* In4NP2As in #160, at a pressure of 4 GPa: DFT-PBEsol lowest optical phonon frequency at Γ (imaginary shown as negative) 30.36 cm-1
* V2Pd5Pt in #139: DFT-HSE06 (remark: not the ground state) electronic density of states near the Fermi level (within about 0.2 eV) 0.445 states/eV per atom, degree of spin polarisation around E_F 23.23 %, G_H 79.76 GPa, polycrystalline Young's modulus (Hill) 206.8 GPa, C11 282.2 GPa, C12 74.31 GPa